First-principles data

H⁺ attached to O at the 180° (110) DW in polar o-phase Hf0.5Zr0.5O2 (Pca2_1), polar layers in register with the tetragonal pattern reversed, cation planes alternating along c, +1 charge state, defect at non-polar parent-cell coordinates (0.25, 0.75, 0.25), 3-fold O site, one defect per 74 Å² wall area, wall motion with O crossing the cation layer plane by PBEsol on r2SCAN+rVV10 geometries (remark: not checked against measurements; depends on the cell's width) => total barrier to moving the same area of domain wall with no defect present 0.256 eV